AlN(10-10), with one OH on each top Al and one H on each top N, after replacing 4.3 OH per nm² by Cl (0.93 nm² slab cell) was studied in r2SCAN+rVV10 (remark: the starting surface has a lower form), where its valence band maximum of the slab's upper half relative to vacuum equals -7.42 eV and its lowest unoccupied eigenvalue of the upper half of the slab, aligned to the vacuum level equals -2.34 eV.

Within r2SCAN+rVV10, m-HfO2(001) with 7.6 bridging OH nm⁻², after Br substitution of 7.6 OH nm⁻² (1.05 nm² slab cell) is found to have a valence band maximum of the slab's upper half relative to vacuum of -7.13 eV and a lowest unoccupied eigenvalue of the upper half of the slab, aligned to the vacuum level of -3.68 eV.